{"formula": "C32H24N6O2", "sg": "No. 2", "xc": "r2SCAN+rVV10", "C–H nearest-neighbor distance [Å]": 1.08, "C–N nearest-neighbor distance [Å]": 1.33, "C–O nearest-neighbor distance [Å]": 1.35}
{"formula": "Ca1 Co2 Ge2 Mg1", "sg": "No. 164", "xc": "r2SCAN meta-GGA", "Co–Ge nearest-neighbor distance [Å]": 2.44, "Mg–Co nearest-neighbor distance [Å]": 2.58, "Ca–Ge nearest-neighbor distance [Å]": 3.11}
{"formula": "Cu1 Ga2 Mg1", "sg": "No. 63", "xc": "r2SCAN meta-GGA", "Cu–Ga nearest-neighbor distance [Å]": 2.48, "Mg–Cu nearest-neighbor distance [Å]": 2.66}
{"formula": "Ag2 Mg7 Zn2", "sg": "No. 44", "xc": "r2SCAN meta-GGA", "Mg–Zn nearest-neighbor distance [Å]": 2.72, "Mg–Ag nearest-neighbor distance [Å]": 2.77}
{"formula": "Al2 Pd9 Zr1", "sg": "No. 123", "xc": "r2SCAN meta-GGA", "Pd–Al nearest-neighbor distance [Å]": 2.69, "nearest-neighbour Pd–Pd distance [Å]": 2.73, "Zr–Pd nearest-neighbor distance [Å]": 2.79}
{"formula": "La5RuZn2", "sg": "Pbam", "xc": "r2SCAN meta-GGA", "La–Ru nearest-neighbor distance [Å]": 2.63, "La–Zn nearest-neighbor distance [Å]": 3.11}
{"formula": "Au1 Se4 Sn2", "sg": "No. 9", "xc": "r2SCAN+rVV10", "Au–Se nearest-neighbor distance [Å]": 2.44, "Sn–Se nearest-neighbor distance [Å]": 2.75}
{"formula": "Ti5WRh4", "sg": "P4/mmm", "xc": "r2SCAN meta-GGA", "Ti–Rh nearest-neighbor distance [Å]": 2.64, "Ti–W nearest-neighbor distance [Å]": 2.69}